{"compound": "a-In–Ga–Zn–O with cation ratio In:Ga:Zn = 4:2:3", "system": "O atom (neighbours In at 2.10 Å (which has 5 O), In at 2.18 Å (5 O), In at 2.18 Å (5 O), In at 2.52 Å (6 O); 2.43 Å from the defect) at an O vacancy holding two H (charge 0; as two H on metals; the missing O was bonded to 3 In; nearest metals In at 1.9 Å, In at 2.2 Å, In at 2.3 Å, Zn at 2.9 Å and Zn at 3.2 Å)", "method": "HSE06 on r²SCAN geometries", "remark": "such values missed their lab check; a learned potential made the glass", "¹⁷O quadrupole coupling C_Q (eQV_zz/h) [MHz]": 2.37, "η (EFG)": 0.68}
{"compound": "Mo(110) with an adatom", "system": "reaction Mo* + HCOOH(g) → Mo(HCOO)* + 0.5 H2(g) at the added Mo atom (originally bonded to 4 Mo), 1.75 nm² cell", "method": "rev-vdW-DF2//r²SCAN+rVV10", "remark": "not checked against measurements", "ligand uptake energy (negative = exothermic) [eV]": -2.14}
{"compound": "F in place of one Al atom in the top plane of the Al/Ru-terminated RuAl(110) surface", "system": "F relaxes off the site", "method": "BEEF-vdW on rescaled rev-vdW-DF2 geometries", "remark": "the same calculation in rev-vdW-DF2 missed its lab check on pure metals", "formation energy of substitutional F on the Al site relative to HF(g) − 1/2 H2(g) and Al(s) [eV]": 1.98, "segregation energy relative to the equivalent site 4.2 Å below the surface (negative if this site is favored) [eV]": -3.75}
{"compound": "the gas-phase addition VOCl3 + N2H4 → V(NH2NH)(OH)Cl3", "method": "r²SCAN-D4//ωB97X-D3(BJ)", "remark": "not checked against measurements", "298 K activation enthalpy for the singlet channel measured from the separated-reactant asymptote [kJ mol⁻¹]": 60.2}
{"compound": "initially bare Ir(111), after adsorbing 7.9 I per nm²", "system": "removal of one surface atom as IrI(g), 0.76 nm² cell", "method": "rev-vdW-DF2//r²SCAN+rVV10", "remark": "not checked against measurements; an upper bound", "E_rem, lowest value among the sites found, any ligands sourced from the surface [eV]": 6.58}
{"compound": "A-type lanthana", "system": "carbon dopant on a lanthanum site, charge +3, spin 1, about C1 symmetry, nucleus: O with 5 La at 2.70 to 2.79 Å and 2 O at 2.94 to 2.99 Å, with the most spin", "method": "DD-PBE0 on HSE06 geometries", "remark": "a lower, rearranged state exists; not fully relaxed", "¹⁷O hyperfine coupling (A_xx + A_yy + A_zz)/3 [MHz]": -18.7, "anisotropic part b of the ¹⁷O hyperfine interaction (A∥ = a_iso + 2b) [MHz]": -63.6, "¹⁷O quadrupolar coupling constant C_Q [MHz]": -16.1, "Voronoi spin population of the atom [electrons]": 0.905}
{"compound": "methyl-terminated OSG (SiCOH) with Me/Si = 1.0 (Si22C22O33H66 cell)", "system": "reaction Si-O + NH3 → Si-NH2 + H-O of one molecule with one Si-O bond, single typical site: bond length 1.63 Å, Si under attack with 3 O and 1 C neighbors, departing O with 2 Si neighbors and a bond angle of 148°", "method": "r²SCAN+rVV10", "remark": "barely checked against measurements; the glass is a bond-switching model; probably about 0.2 eV too low, to judge by coupled cluster on molecules", "transition state energy E_TS (referenced to the free gas and pristine glass) [eV]": 1.57, "E_TS − E(lowest state of the molecule beside the bond) [eV]": 1.64}
{"compound": "gas-phase reaction Hf(CH3O)3Cp + HOSiH2OSiH2OH → Hf(OSiH2OSiH2OH)(CH3O)3 + CpH", "system": "second reactant: a molecular model of a pair of neighbouring silanols; surface modeled: silica", "method": "ωB97X-D3(BJ)", "H-O Mayer bond order (longer reacting bond in the second reactant)": 0.93}
{"compound": "Si(111) with one H bonded to every outermost Si atom", "system": "etch step (*Si)GeH2Cl → *SiCl + GeH2(g) (GeH2 leaving), A = 1.15 nm² per surface cell", "method": "rev-vdW-DF2//r²SCAN+rVV10", "remark": "r2SCAN+rVV10 missed its lab check on barriers; the products lie above the transition state; the saddle covers only part of the step", "activation energy [eV]": 1.52, "overall barrier including desorption (largest rise from any state to a later one) [eV]": 1.73}
{"compound": "phosphosilicate glass (PSG) with P:Si = 1:8 (Si32P4O74 model)", "system": "reaction P-O + H2 → P-H + H-O of one molecule with one P-O bond, transition-state structure at a typical bond of length 1.55 Å, where the P under attack has 4 O neighbors and the departing O has 1 P and 1 Si, at 145° to the bond", "method": "r²SCAN+rVV10", "remark": "the glass is a bond-switching model; the highest of 2 saddles; the H passes by way of another atom; a higher saddle may lie on the way", "imaginary wavenumber ν̃‡ with the spectator glass atoms fixed [1/cm]": 1497, "d(P–O) between the attacked and leaving atoms [angstrom]": 1.55, "distance from the molecule-derived attacking H to the attacked P site [angstrom]": 1.85, "distance between the attacking H of the molecule and the transferred H [angstrom]": 1.09, "distance between the leaving O and the transferred H [angstrom]": 2.61}
{"compound": "InF3(01-12) facet", "system": "reaction In(NMe2)2* + F* + Ga(NMe2)3(g) → In(NMe2)3* + GaF(NMe2)2(g) at a top In atom (originally bonded to 6 F), A = 1.17 nm² per surface cell", "method": "RPBE//r²SCAN+rVV10", "remark": "not checked against measurements; a state may be metastable", "ligand uptake energy (negative = exothermic) [eV]": 0.01}
{"compound": "SiCl4 on the clean bixbyite Y2O3(111) surface", "system": "adsorbed without dissociation, 0.52/nm²", "method": "HSE06-D3//r²SCAN+rVV10", "remark": "not checked against measurements; at best metastable, as a reacted form is lower in r2SCAN+rVV10", "E_ads (negative for stable adsorption) [eV]": -0.96}
{"compound": "isolated neutral Ne–Ge atom pair", "system": "lowest potential curve found, separated-atom asymptote set to zero", "method": "scalar-relativistic PBE0", "remark": "not checked against measurements", "pair interaction energy at an interatomic distance of 0.45 Å [eV]": 875.3, "pair interaction energy at an interatomic distance of 0.5 Å [eV]": 644.1, "pair interaction energy at an interatomic distance of 0.6 Å [eV]": 372.3, "pair interaction energy at an interatomic distance of 0.7 Å [eV]": 228.7, "pair interaction energy at an interatomic distance of 0.8 Å [eV]": 137.8, "pair interaction energy at an interatomic distance of 0.9 Å [eV]": 82.11}
{"compound": "gas-phase reaction SiCl2(CH3)2 → SiClCH3 + CH3Cl", "method": "ωB97M(2)//PBE0-D3(BJ)", "remark": "not checked against measurements", "reaction enthalpy at 298 K [kJ mol⁻¹]": 367.3}
{"compound": "beta-gallium(III) oxide", "space_group": "C2/m", "system": "mercury dopant on a gallium site, on Ga bonded to 6 O at 2.00 Å on average, magnetization 1 μB per cell at charge 0 and 0 μB per cell at charge -1", "method": "HSE06", "remark": "such barriers missed their lab check, and real ones can be far lower", "classical barrier for electron capture at charge state 0 (configuration-coordinate diagram) [eV]": 0.54, "Marcus barrier height for electron trapping at the defect with charge 0 [eV]": 0.65}
{"compound": "gaseous HfF2⁺", "system": "doublet, cation of: hafnium difluoride", "method": "ωB97X-D3(BJ)", "ω_1 (harmonic, 3 modes in ascending order) [1/cm]": 166, "ω_2 (harmonic, 3 modes in ascending order) [1/cm]": 734, "ω_3 (harmonic, 3 modes in ascending order) [1/cm]": 756}